LaAuS₂O (P2₁) by PBEsol → formation energy from the elements -1.34 eV per atom
CuCd2AlS4 (I-4) by rev-vdW-DF2 → formation energy from the elements -0.85 eV per atom